DFT results

bare (100) face of MgO, surface Mg atom (bonded to 5 O, and to Cl of the adsorbate; 0.1 Å above the adsorbate-free surface's top heavy atom; one of 4 alike) beside intact adsorbed ZrCl4, coverage 0.71 per nm² by r2SCAN on r2SCAN+rVV10 geometries (remark: a bond of the surface opens) -> ground-state partial charge on Mg from Bader analysis 1.68 e, Bader charge on Mg in the core-hole state, including the charge of the hole 2.26 e